## tetragonal Nb₂VAu₂ (I4/mmm)
MACE-MPA-0 (machine-learned potential) results
mean atomic volume: 17.1 A^3/atom

## tetragonal SrMgAu₅ (I4̄m2)
PBEsol results
elastic constant C33: 178.2 GPa
elastic constant C44: 21.81 GPa
Hill-averaged Poisson ratio: 0.378
polycrystalline longitudinal sound velocity: 3.218 km s⁻¹
speed of sound (shear waves, polycrystal): 1.427 km s⁻¹
θD from elastic constants: 177.8 K

## wurtzite gallium monoarsenide, ε_biax = -1.5% in the (112̄0) plane
PET-OMAD-S (machine-learned potential) results
elastic strain energy: 4.062 meV atom⁻¹
mean in-plane stress σ∥ (positive = tensile): -1.957 GPa

## monoclinic In₂Ge₂ScGaSe₆ (C2)
PET-MAD-S 1.6 (machine-learned potential) results
remark: without LO-TO splitting
top zone-centre optical mode: 224 cm-1